Simulation summary

When hexagonal Sb2Te (P-3m1) (+2% biaxial strain in the (0001) plane) is calculated with r²SCAN+D3(BJ), the lattice parameter a is 4.393 Å, the length of lattice vector c is 17.32 Å, the ρ is 6.385 g/cm³, the avg. NN distance rNN is 3.003 Å, the distance from tellurium to the closest atom in its first coordination shell is 3.024 Å and the largest Te–ligand distance in the first coordination shell is 3.182 Å. Measurements on unstrained Sb2Te (P-3m1) find a = 4.25, c = 17.58 Å.
When PtTeSe (P3m1) is calculated with OFR2, the volume per atom is 22.3 Å3/atom.
We ran r2SCAN on L12 Pd3Ti (-1.5% strain applied along the [111] axis) and found that its total energy per atom referenced to zero strain is 3.159 meV/atom and its uniaxial stress (tension positive) is -4.643 GPa.
When RaSnCl5F (Cm) is calculated with r2SCAN, the static dielectric constant is 8.6.
We ran PBEsol on HfNSc2Zn (No. 123) (in the unit cell of Sc2TiZnN) and found that its electronic density of states near the Fermi level (within about 0.2 eV) is 0.370 states/eV per atom, its ħω_p (directional average) is 3.401 eV, its intraband plasma energy for polarisation parallel to the basal plane is 3.148 eV, its Drude ħω_p (c-axis component) is 3.858 eV, its bulk resistivity × MFP, directional mean is 19.15 10⁻¹⁶ Ω m² and its resistivity–mean free path product in the basal plane is 21.44 10⁻¹⁶ Ω m².
When HgSe2Zn (No. 8) (-1% strain applied along the [001] axis) is calculated with PBEsol, the total energy per atom referenced to zero strain is 0.424 meV/atom and the uniaxial stress (tension positive) is -0.530 GPa.
When WO2 (Fm-3m) is calculated with PBEsol, the bulk modulus B0 is 328 GPa.
We ran rVV10 on Pt3S4Se2 (No. 156) and found that its volume per atom is 20.0 Å3/atom.
We ran Stillinger-Weber (force field) on Cd2Hg2STe3 (No. 160) and found that its volume per atom is 31.4 Å3/atom.
When BaGeSe4Sr (No. 6) is calculated with LDA, the harmonic mean of the directional hole effective masses is 0.416 m0.
We ran r2SCAN on CdHg5S2Se4 (No. 1) ((001) biaxial strain, ε = +1%) and found that its total energy per atom referenced to zero strain is 1.233 meV/atom and its average in-plane stress (tensile positive) is 0.712 GPa.
When HfS2Te2Zr (No. 164) ((0001) biaxial strain, ε = +1.5%) is calculated with rVV10 (remark: doubtful), the total energy per atom referenced to zero strain is 4.398 meV/atom.
When HfMgN4Sc2 (No. 10) (+3% strain applied along the [100] axis) is calculated with HISS+SOC, the calculated minimum direct energy gap is 1.170 eV, the total energy per atom referenced to zero strain is 12.72 meV/atom and the uniaxial stress (tension positive) is 11.93 GPa.
We ran r²SCAN+D3(BJ) on MgNbVO2F8 (Cm) (+1.2% uniaxial strain along [100]) and found that its volume per atom is 14.8 Å3/atom.
We ran r2SCAN on Cr2Zn (I4/mmm) (on the lattice of Cr2Al) and found that its calculated bandgap is 0.00 eV.
When Br3IO2Ru2 (No. 1) (in the unit cell of Nb2O2IBr3) is calculated with r²SCAN+rVV10, the electronic density of states near the Fermi level (within about 0.2 eV) is 0.493 states/eV per atom.